WS3 (space group Pbcn, no. 60), at 1.5 GPa by rev-vdW-DF2 → longest center-to-vertex distance in the S coordination polyhedron 2.335 Å, relative volume variation -5.496 %
C17H22O5S (space group P1), at 1.5 GPa by rVV10 → longest center-to-vertex distance in the S coordination polyhedron 1.847 Å, relative volume variation -7.596 %
C12H12S4 (space group P21/c), at 3 GPa by r2SCAN+D3(BJ) → longest center-to-vertex distance in the S coordination polyhedron 1.760 Å, relative volume variation -12.36 %
C22H12S4 (space group P-1, no. 2), at 4 GPa by HSE06+D3 → longest center-to-vertex distance in the S coordination polyhedron 1.732 Å, relative volume variation -16.91 %
BeHg4Se3S2 (space group Imm2, no. 44) by DFT-r2SCAN → longest center-to-vertex distance in the S coordination polyhedron 2.564 Å
BaTiS4 (space group C2/c), +2% biaxial strain in the (100) plane by DFT-r2SCAN → longest center-to-vertex distance in the S coordination polyhedron 2.230 Å, ε⊥ (normal to the (100) plane) -1.443 %
Ag4In4Se5S3 (space group P1, no. 1) by DFT-HSE06 → longest center-to-vertex distance in the S coordination polyhedron 2.602 Å
SO2 (space group Aea2, no. 41), +2% uniaxial strain along [010] by HSE06+D3 → longest center-to-vertex distance in the S coordination polyhedron 1.423 Å, average Poisson strain -0.483 %
BiS2 (space group C2/m, no. 12), at 1 GPa by DFT-HSE06 → longest center-to-vertex distance in the S coordination polyhedron 2.809 Å, relative volume variation -4.628 %
S (space group Pnnm, no. 58), +2.4% biaxial strain in the (010) plane by r2SCAN+D3(BJ) → longest center-to-vertex distance in the S coordination polyhedron 2.053 Å, ε⊥ (normal to the (010) plane) -0.773 %
K2MnS2 (space group Ibam, no. 72), +0.75% uniaxial strain along [100] by DFT-r2SCAN → longest center-to-vertex distance in the S coordination polyhedron 2.441 Å, average Poisson strain -0.252 %
chalcostibite CuSbS2, at 3 GPa by DFT-HSE06 → longest center-to-vertex distance in the S coordination polyhedron 2.428 Å, relative volume variation -5.291 %
C4H12F4O2S2Sn2 (space group P-1), at 3 GPa by r2SCAN+D3(BJ) → longest center-to-vertex distance in the S coordination polyhedron 1.536 Å, relative volume variation -14.49 %
PSF3 (space group Pmn21, no. 31), at 4 GPa by HSE06+D3 → longest center-to-vertex distance in the S coordination polyhedron 1.852 Å, relative volume variation -23.18 %
CS2 (space group Pnma, no. 62) by HSE06+D3 → longest center-to-vertex distance in the S coordination polyhedron 1.542 Å
ZrTiSSe3 (space group Pm, no. 6), +0.5% uniaxial strain along [001] by r2SCAN+rVV10 → longest center-to-vertex distance in the S coordination polyhedron 2.548 Å, average Poisson strain -0.101 %
Hg2SO4 (space group P2/c, no. 13), -2.4% uniaxial strain along [010] by r2SCAN+D3(BJ) → longest center-to-vertex distance in the S coordination polyhedron 1.506 Å
Ba6Se4S (space group C2/m), +1% biaxial strain in the (100) plane by DFT-r2SCAN → longest center-to-vertex distance in the S coordination polyhedron 3.270 Å, ε⊥ (normal to the (100) plane) -0.842 %
VFe5S8 (space group Pm, no. 6), -2.4% biaxial strain in the (001) plane by DFT-r2SCAN → longest center-to-vertex distance in the S coordination polyhedron 2.408 Å, ε⊥ (normal to the (001) plane) 2.270 %
4BS (Pb5SO8), -1% biaxial strain in the (001) plane by DFT-PBEsol → longest center-to-vertex distance in the S coordination polyhedron 1.498 Å, ε⊥ (normal to the (001) plane) 0.865 %
Cd4HgS4Te (space group Cm, no. 8), +0.8% biaxial strain in the (001) plane by DFT-HSE06 → longest center-to-vertex distance in the S coordination polyhedron 2.584 Å, ε⊥ (normal to the (001) plane) -0.995 %
Ti2ZrMoS8 (space group P2/m), -0.75% uniaxial strain along [100] by rVV10 → longest center-to-vertex distance in the S coordination polyhedron 2.541 Å, average Poisson strain 0.136 %
Cu3AsS3Se (space group Cm, no. 8), -2.25% biaxial strain in the (010) plane by DFT-r2SCAN → longest center-to-vertex distance in the S coordination polyhedron 2.297 Å, ε⊥ (normal to the (010) plane) 2.026 %
Cd3S2Te (space group Cm, no. 8), +4.5% biaxial strain in the (001) plane by DFT-HSE06 → longest center-to-vertex distance in the S coordination polyhedron 2.713 Å, ε⊥ (normal to the (001) plane) -3.465 %
monoclinic Cu2SiS3, at 10 GPa by DFT-HSE06 → longest center-to-vertex distance in the S coordination polyhedron 2.257 Å, relative volume variation -9.447 %
Cu3SbS4 (space group P-43m), -3% biaxial strain in the (110) plane by DFT-r2SCAN (remark: doubtful) → longest center-to-vertex distance in the S coordination polyhedron 2.455 Å
Li4SnSiS6 (space group P1, no. 1), +3% uniaxial strain along [100] by DFT-HSE06 → longest center-to-vertex distance in the S coordination polyhedron 2.606 Å, average Poisson strain -0.856 %
C6H12S2 (space group P-1, no. 2), at 1.5 GPa by HSE06+D3 → longest center-to-vertex distance in the S coordination polyhedron 1.787 Å, relative volume variation -11.79 %
OsS2Br12 (space group C2/m, no. 12), at 0.5 GPa by r2SCAN+rVV10 → longest center-to-vertex distance in the S coordination polyhedron 2.273 Å, relative volume variation -3.811 %
C20H12N4S4 (space group C2/c, no. 15), at 3 GPa by r2SCAN+D3(BJ) → longest center-to-vertex distance in the S coordination polyhedron 1.731 Å, relative volume variation -13.35 %
C28H16S2 (space group P21/c, no. 14), at 3 GPa by r2SCAN+D3(BJ) → longest center-to-vertex distance in the S coordination polyhedron 1.738 Å, relative volume variation -12.62 %
Se2S (space group P1, no. 1), -1.2% biaxial strain in the (001) plane by HSE06+D3 → longest center-to-vertex distance in the S coordination polyhedron 2.189 Å, ε⊥ (normal to the (001) plane) 0.742 %